Calculated properties

- HfZrTi2O8 in I-4: rev-vdW-DF2 (remark: doubtful: it includes the strain energy of another functional's geometry) HfZr3O8–HfTi3O8 mixing energy (I-42m endmembers as reference) -48.87 meV atom⁻¹
- HfZr2TiO8 in I-4: PET-OMAD-S (machine-learned potential) (remark: doubtful: the cell and its end members may not have kept one structure) HfZr3O8–HfTi3O8 mixing energy (I-42m endmembers as reference) -22.85 meV atom⁻¹